Task: estimate the DFT-r2SCAN result for hexagonal Fe2ThGeC (P63/mmc).
Answer: ΔH_f -0.21 eV per atom

Q: What does r2SCAN+rVV10 give for orthorhombic Nb2CeSb4 (Cmmm)?
A: The ΔH_f is -0.36 eV per atom.

Q: What does DFT-r2SCAN give for KBa3Sr4Ta2V6O24 (R-3m)?
A: The ΔH_f is -3.03 eV per atom.

Task: estimate the r2SCAN+rVV10 result for triclinic SnCoNiCuS4 (P1).
Answer: ΔH_f -0.43 eV per atom

Q: What does r2SCAN+rVV10 give for orthorhombic Nb2SeS2 (C2221) (spin-unpolarized)?
A: The ΔH_f is -1.20 eV per atom.

Task: estimate the DFT-r2SCAN result for tetragonal Au5La3Si2 (P4/mmm).
Answer: ΔH_f -0.64 eV per atom

Task: estimate the r2SCAN+rVV10 result for monoclinic SnAl2O4 (P21/c) (spin-unpolarized).
Answer: ΔH_f -2.79 eV per atom

Q: What does r2SCAN+U give for triclinic GeVO5P (P-1)?
A: The ΔH_f is -2.25 eV per atom.

Q: What does DFT-r2SCAN give for tetragonal NiCo3Fe4Si16 (P4/mmm)?
A: The ΔH_f is -0.25 eV per atom.

Q: What does r2SCAN+U give for Mg2FeO5B ludwigite?
A: The ΔH_f is -2.64 eV per atom.

Task: estimate the DFT-r2SCAN result for Ag2TiO3 (Cmc21).
Answer: ΔH_f -1.64 eV per atom

Q: What does DFT-r2SCAN give for cubic GaVNi2 (Fm-3m)?
A: The ΔH_f is -0.30 eV per atom.

Task: estimate the r2SCAN+U result for rhombohedral CrPtZnO3 (R3m).
Answer: ΔH_f -1.62 eV per atom

Q: What does r2SCAN+rVV10 give for triclinic CoBi2Te5 (P1)?
A: The ΔH_f is -0.20 eV per atom.

Task: estimate the r2SCAN+U result for SrCa7V6O14 (R-3).
Answer: ΔH_f -2.74 eV per atom

Task: estimate the DFT-r2SCAN result for tetragonal ZnRhW2 (P4/mmm).
Answer: ΔH_f -0.18 eV per atom

Q: What does DFT-PBEsol give for monoclinic Ti8Mn3N12 (C2/m)?
A: The ΔH_f is -1.40 eV per atom.

Task: estimate the DFT-PBEsol result for orthorhombic Co2TaZr (Cmcm).
Answer: ΔH_f -0.29 eV per atom

Q: What does r2SCAN+rVV10 give for orthorhombic Au3YP2 (Cmcm)?
A: The ΔH_f is -0.58 eV per atom.

Q: What does DFT-r2SCAN give for SrZnS2 (Pca21)?
A: The ΔH_f is -1.68 eV per atom.

Q: What does DFT-r2SCAN give for rhombohedral Fe3Hf (R-3m)?
A: The ΔH_f is -0.16 eV per atom.

Task: estimate the r2SCAN+rVV10 result for monoclinic TiCuBiO4 (P21/c).
Answer: ΔH_f -2.03 eV per atom

Task: estimate the DFT-r2SCAN result for orthorhombic Sn6TlCo2La3 (Cmmm).
Answer: ΔH_f -0.53 eV per atom

Q: What does r2SCAN+U give for orthorhombic AlInCo2O6 (Pnma) (spin-unpolarized)?
A: The ΔH_f is -1.87 eV per atom.